compound	symmetry	theory	B_0 [GPa]
HfZrPt	P4/mmm	r2SCAN	153